According to PySCF (B3LYP, small basis), HF with trifluoroacetic acid, 210 °C, 15000 Pa (remark: the pressure is the additive's, beside 1,000 Pa of HF) has a helper saddle energy (nitride) of -0.44 eV, a proportion of the nitride etch rate attributable to the co-reactant of 0.99, a saddle-point energy on oxide with the helper molecule of 0.11 eV and a log₁₀(selectivity for nitride) of 3.98.

According to B3LYP-D3(BJ), HF + O=C(O)C(F)Cl (230 °C, 5000 Pa) (remark: the pressure is the additive's, beside 1,000 Pa of HF) has a helper saddle energy (nitride) of -0.42 eV and a saddle-point energy on oxide with the helper molecule of 0.21 eV.